[MACE-MPA-0 (machine-learned potential)] OSc₂SeTe (P1, triclinic): Voigt–Reuss–Hill shear modulus = 22.72 GPa, Hill-averaged Young's modulus = 58.51 GPa, highest Γ-point phonon frequency of the simulation cell = 417.5 cm-1, energy relative to the R3m ordering = 13.50 meV/atom, polycrystalline Poisson's ratio ν (Hill average) = 0.288, isotropic aggregate V_P = 3.847 km/s
[PET-OMat-S (machine-learned potential)] AsCaNaO₄ (Pnma, orthorhombic), (001) plane strained biaxially by +3%: strain energy E_s = 8.901 meV/atom, average of the two in-plane principal stresses (tension taken as positive) = 3.077 GPa
[TASK] Br₂PPbSc (P-6m2, hexagonal), 4.5 GPa: calculated smallest direct gap = 1.438 eV
[PBEsol] hexagonal GST124: formation energy from the elements = -0.02 eV/atom [experiment: formation enthalpy = -79.14 kJ/mol (layered tetradymite-like, 298 K, silver-saturated, extrapolated from 455-505 K, EMF of galvanic cells)]
[rigid-ion Morse (force field)] ilmenite-type ZnGeO3 (R-3), +2% uniaxial strain along [1-100]: strain energy E_s = 3.451 meV/atom, uniaxial stress σ (positive in tension) = 5.640 GPa
[r²SCAN] ordered Ga₀.₂Al₀.₈Sb (Imm2, orthorhombic), (100) plane strained biaxially by -0.75%: calculated smallest direct gap = 1.440 eV [experiment: Ga0.2Al0.8Sb (alloy, F-43m): band gap = 1.49 eV (300 K, cast ingot, p-type 8.6e17 to 2.8e18 cm-3, optical)]
[PBE] CNTi₂ (R-3m, rhombohedral), ε_[1-100] = +4.5%, uniaxial: electronic DOS in a window of about ±0.2 eV centered on the Fermi energy = 0.346 states/eV per atom, mean Fermi speed = 5.752 10⁵ m/s, strain energy E_s = 25.89 meV/atom, uniaxial stress σ (positive in tension) = 18.62 GPa
[LDA] alpha-H₂LiN: conduction-band effective mass = 0.54 mₑ
[PBE] RuFe (Cmmm): formation energy from the elements = 0.26 eV/atom
[PBE] Mo2Ru3Co (Cm), +0.8% uniaxial strain along [010]: V/N = 14.0 Å3/atom
[MS2] Cd₂S₂SeSn (P3m1, trigonal): electronic DOS in a window of about ±0.2 eV centered on the Fermi energy = 0.109 states/eV per atom
[r²SCAN] CN₆Ti₇ (R-3m, rhombohedral): electronic DOS in a window of about ±0.4 eV centered on the Fermi energy = 0.386 states/eV per atom